* TaNbTc$_2$ in Fm$\bar{3}$m, No. 225: DFT (r2SCAN) E$_f$ -0.5 eV atom⁻¹
* Ho$_5$PdSb$_2$ in Pnma, No. 62: r2SCAN+rVV10 E$_f$ -1.0 eV atom⁻¹
* Mn2RhTe6 in P-31m: r2SCAN+rVV10 E$_f$ -0.4 eV atom⁻¹
* Ti$_8$GaC$_4$ in I4/m, No. 87: DFT (PBEsol) E$_f$ -0.7 eV atom⁻¹
* Hf12Sn3TcO32 in C2: PBE0 E$_f$ -3.1 eV atom⁻¹
* Ga7Sn8RuF40 in P-1: DFT (r2SCAN) E$_f$ -2.6 eV atom⁻¹
* SrCaMgSi$_2$O$_7$ in P2$_1$, No. 4: r2SCAN+rVV10 E$_f$ -3.3 eV atom⁻¹
* Ti$_{24}$SiC$_9$PN$_6$S in Cm, No. 8, non-spin-polarized: DFT (r2SCAN) E$_f$ -1.1 eV atom⁻¹
* Nb$_4$FeSi in P4/mcc, No. 124: r2SCAN+rVV10 E$_f$ -0.3 eV atom⁻¹
* Ba2Sn in Pnma: DFT (r2SCAN) E$_f$ -0.8 eV atom⁻¹
* Bi$_7$GaSi$_8$O$_{28}$ in C2, No. 5: r2SCANh E$_f$ -2.3 eV atom⁻¹
* KCu$_4$S$_4$ in P$\bar{3}$m1, No. 164: DFT (r2SCAN) E$_f$ -0.5 eV atom⁻¹